IrScLu$_{5}$O$_{12}$ (P1) / HSE / magnetic moment: 0.2 μ_B/atom
Fe2Ni3Cu (P4/mmm) / r²SCAN+rVV10 / magnetic moment: 1.3 μ_B/atom
FePt3Ga (C2/c), (100) surface, 6.5 Å film / HISS / magnetic moment: 0.8 μ_B/atom
U$_{2}$AsN$_{2}$(11$\bar{2}$0) surface (P$\bar{3}$m1), 3.8 Å film / DFT-LDA / magnetic moment: 0.6 μ_B/atom
Rb2VSe5 (C2), (001) surface, 4.9 Å film / GGA-PBEsol (remark: not the ground state) / magnetic moment: 0.1 μ_B/atom
Al$_{4}$Co$_{5}$Ta(101) surface (P4/mmm), 8.2 Å film / GGA-PBEsol / magnetic moment: 0.2 μ_B/atom
PtVSnS$_{6}$ (Cm) / HSE06+D3(BJ) / magnetic moment: 0.1 μ_B/atom
Fe2In3GaSe8 (C2) / r²SCAN / magnetic moment: 0.6 μ_B/atom
Mn2Cu2N (P4/mmm) / optB86b-vdW / magnetic moment: 1.3 μ_B/atom
SnPd$_{2}$Pt$_{2}$, (100) surface slab, about 9 Å thick ({100} on the underlying tetragonal axes), with Co for the outermost Pd / r²SCAN / magnetic moment: 0.3 μ_B/atom
Ni$_{2}$Pt, (010) surface slab, about 11 Å thick / DFT-LDA / magnetic moment: 0.6 μ_B/atom
MgMnTeSe (Pmm2) / WC / magnetic moment: 1.2 μ_B/atom
NiPd$_{3}$Co$_{2}$ (P3m1) / HSE / magnetic moment: 1.0 μ_B/atom
Fe5O8, (110) film, about 10 Å thick, with S for the outermost O / HSE (remark: doubtful: the run may have ended in a false, metastable or unconverged electronic or spin state) / magnetic moment: 1.1 μ_B/atom
Fe2CoNi4 (R3m), (11-20) surface, 6.2 Å film / GGA-PBEsol / magnetic moment: 1.4 μ_B/atom
FeNaP(101) surface (P4/nmm), 9.8 Å film / r²SCAN (remark: doubtful: the cells may be in different spin or electronic states, so their differences needn't come from the stated change) / magnetic moment: 0.3 μ_B/atom
CoFeMn$_{2}$(11$\bar{2}$0) surface (R3m), 4.9 Å film / GGA-PBEsol (remark: doubtful: the cells may be in different spin or electronic states, so their differences needn't come from the stated change) / magnetic moment: 1.1 μ_B/atom
Co2TmB2C (I4/mmm), (1 0 0)-oriented surface, d_slab = 3.5 Å / GGA-PBEsol / magnetic moment: 0.3 μ_B/atom
Pd$_{2}$MnO$_{6}$ (P$\bar{3}$1m), nanosheet, 2 layers / OFR2 / magnetic moment: 0.3 μ_B/atom
orthorhombic FeB$_{4}$(010) surface, 7.9 Å film / r²SCAN / magnetic moment: 0.1 μ_B/atom
Cu2NiO3 (Pmmn), (010) surface, 4.7 Å film / HSEsol (remark: not the ground state; doubtful) / magnetic moment: 0.5 μ_B/atom
Ta2NbVN4 (P-6m2), (11-20) surface, 5.8 Å film / r²SCAN / magnetic moment: 0.1 μ_B/atom
NpO$_{2}$F$_{2}$ (R$\bar{3}$m), nanosheet, 1 layer / mBEEF / magnetic moment: 0.2 μ_B/atom
Ni$_{4}$Rh(101) surface (I4/m), 9.0 Å film / HSE (remark: doubtful: the cells may be in different spin or electronic states, so their differences needn't come from the stated change) / magnetic moment: 0.9 μ_B/atom